[rev-vdW-DF2] AlCl-covered Al/Ir-terminated IrAl(110), in-plane cell area 1.02 nm²: work function for an areal density of 4.9 adsorbates per nm² = 5.48 eV, Δq_Bader per adsorbate (mean, negative for electron gain) at 4.9 nm⁻² = 1.10 e, work function for an areal density of 5.9 adsorbates per nm² = 5.34 eV, Δq_Bader per adsorbate (mean, negative for electron gain) at 5.9 nm⁻² = 1.13 e, work function for an areal density of 6.8 adsorbates per nm² = 4.73 eV, Δq_Bader per adsorbate (mean, negative for electron gain) at 6.8 nm⁻² = 1.14 e
[RPBE] B1 zirconium nitride, O substituting for N complexed with the N vacancy, in the lowest-energy configuration along its migration path (remark: a rival form or path lies close; not checked against measurements): algebraically smallest eigenvalue of Pij, the elastic dipole tensor (positive if the crystal expands) = 0.8 eV, middle principal value of the elastic dipole tensor Pij (positive = expands the crystal) = 1.3 eV, elastic dipole tensor, max. principal value (> 0 for expansion) = 1.5 eV
[PBE0-D3(BJ)/SMD//B3LYP-D4 with no outer waters] aqueous conversion of [Zr(C2H2O3)(OH)2(H2O)3] (distorted pentagonal bipyramidal, singlet, ligand bound by 1 alcohol O and 1 carboxyl O) to [Zr(C2H3O3)(OH)3(H2O)] (octahedral, singlet, ligand bound by 1 alcohol OH and 1 carboxyl O, protonated at coordinated alcohol O), balanced by liquid water; ligand, in any protonation state: glycolate (remark: not checked against measurements): ΔG°(25 °C) = -15.4 kJ mol⁻¹
[r2SCAN with HSE06 band edges] triclinic ordered Hf₀.₅Zr₀.₅O₂ in P1̄, triclinic, Ta substituting for Zr, ordered compound, μi set to the pure elements (remark: not checked against measurements): E_form (EF at midgap) = 1.40 eV, ground-state defect charge for EF − EV = Eg/2 = 1 e
[r2SCAN+rVV10] unsupported ultrathin film of rutile-phase TiO₂ (P42/mnm) consisting of 2 cation planes parallel to (110), clean slab (remark: not checked against measurements): distance between cation planes 1 and 2, counting inward from the surface (average of top and bottom faces) = 3.279 Å
[DFT-HSE06] m-hafnia, C substituting for O complexed with N substituting for O, charge-state-specific ground-state geometry (remark: not checked against measurements): hydrostatic strain-induced shift in formation energy for charge state q = +1 at ΔV/V = -1.5%, with EF at the valence band maximum = 18 meV, hydrostatic strain-induced shift in formation energy for charge state q = +1 at ΔV/V = +1.5%, with EF at the valence band maximum = -31 meV, strain-induced shift in formation energy under -2% in-plane biaxial strain on (001), q = +1, EF = E_VBM = -141 meV, strain-induced shift in formation energy under +2% in-plane biaxial strain on (001), q = +1, EF = E_VBM = 67 meV, ΔEf (q = +1, EF = E_VBM) at -1% strain under uniaxial stress along [100] = 7 meV, ΔEf (q = +1, EF = E_VBM) at +1% strain under uniaxial stress along [100] = -11 meV
[PBE0-D3(BJ)] gaseous Si(NMe2)3(NSi2H6), NSi2H6: disilylamido: min. d(Si-N) (central atom–ligand) = 1.716 Å, r_max(Si–N), central atom to ligand = 1.737 Å, intrinsic atomic orbital charge on the central Si = 1.49 e, Q_Bader of the central Si = 3.16 e
[transition-state theory on optB88-vdW//r2SCAN+rVV10] hydroxylated ZrO₂(1̄11) in the monoclinic phase, with 4.5 bridging OH/nm², reaction O-H* + HfCp(OMe)3 → O-Hf(OMe)3* + CpH (HfCp(OMe)3 = (cyclopentadienyl)trimethoxohafnium), surface cell area 1.33 nm², p = 10 Pa (remark: not checked against measurements): Ea for desorption of the gaseous product (Arrhenius, 250 °C) = 0.64 eV, log10 of the desorption rate constant of the gaseous product in s⁻¹ at 250 °C = 9.7
[r2SCAN with a full core hole] a-InGaZnO (In:Ga:Zn = 2:1:1), O atom (neighbours Ga at 1.82 Å (which has 4 O), Zn at 1.88 Å (4 O), Zn at 2.01 Å (4 O), Ga at 2.22 Å (5 O); 3.53 Å from the defect) at an O vacancy (charge +2; the missing O was bonded to 2 In and 2 Zn; nearest metals Zn at 1.8 Å, Zn at 2.1 Å, In at 2.3 Å, In at 2.7 Å and Ga at 3.3 Å), broadening width 1 eV, energies corrected to reproduce the experimental peak in ZnO (remark: not checked against measurements; a learned potential made the glass; includes a lasting rearrangement of the glass): O K-edge XAS peak cross-section (1st of 3 peaks) = 1.03 Mb, oxygen K-edge photoabsorption cross section at peak 2 of 3 = 0.98 Mb, O K-edge absorption cross section at the 3rd of 3 peaks = 0.40 Mb
[r2SCAN + a Boltzmann size-effect model] hcp zinc in P6₃/mmc, hexagonal, (112̄0) single crystal, transport along [11̄00], fully diffuse surface scattering (p = 0) (remark: not checked against measurements): electrical resistivity at T = 295 K for a square cross-section interconnect line with 5 nm width = 29.8 μΩ cm, electrical resistivity at T = 295 K for a square cross-section interconnect line with 10 nm width = 17.9 μΩ cm, electrical resistivity at T = 295 K for a square cross-section interconnect line with 20 nm width = 12.0 μΩ cm
[B2GP-PLYP-D3(BJ)//ωB97X-D3(BJ)] gas-phase ion-pair formation e⁻ + GeMe2(tBu) → GeMe(tBu)⁺ + CH3⁻ + e⁻ (remark: not checked against measurements): thermochemical threshold at 0 K = 9.53 eV
[PBE0-D3(BJ)//ωB97X-D3(BJ)] gas-phase dissociative ionization e⁻ + Hguan → (CH3)2CHNHC(N(CH3)2)NC(CH3)2 + H⁺ + 2 e⁻, parent molecule: N,N'-diisopropyl-N'',N''-dimethylguanidine: thermochemical threshold at 0 K = 17.16 eV